{"formula": "ordered ScGa₀.₅Al₀.₅O₃", "sg": "P6̄m2", "case": "-2.25% strain applied along the [11̄00] axis", "xc": "PBEsol", "effective mass of electrons [m_0]": 0.55}
{"formula": "CaAg₂O₂", "sg": "I4₁/amd", "xc": "r²SCAN", "effective mass of electrons [m_0]": 0.87}
{"formula": "Zn₂TiSnO₆", "sg": "R3", "case": "+1.5% strain applied along the [0001] axis", "xc": "PBEsol", "effective mass of electrons [m_0]": 1.27}
{"formula": "LaYAl2O6", "sg": "I-42m", "case": "-0.5% biaxial strain in the (001) plane", "xc": "PBEsol", "effective mass of electrons [m_0]": 0.64}
{"formula": "LiFeP₂O₇ (lithium iron(III) pyrophosphate)", "sg": "P2₁", "xc": "PBE", "remark": "not the ground state; doubtful", "effective mass of electrons [m_0]": 8.00}
{"formula": "CsAu", "sg": "Pm-3m", "case": "-2.25% uniaxial strain along [111], other dimensions held", "xc": "PBE", "effective mass of electrons [m_0]": 0.26}
{"formula": "ZnCdTa₂O₇", "sg": "Imma", "xc": "PBEsol", "effective mass of electrons [m_0]": 0.30}
{"formula": "ilmenite cadmium metastannate", "sg": "R3̄", "xc": "LDA", "effective mass of electrons [m_0]": 0.16}